{"compound": "amorphous InGaZnO4 of low density (4.75 g/cm³)", "system": "O atom (bonded to 2 In and 1 Ga at 1.86 to 2.14 Å), defect-free, quenched sample 8", "method": "LAK on r²SCAN geometries", "remark": "such values missed their lab check; a learned potential made the glass", "electric quadrupole coupling constant C_Q of the O-17 nucleus [MHz]": 4.37}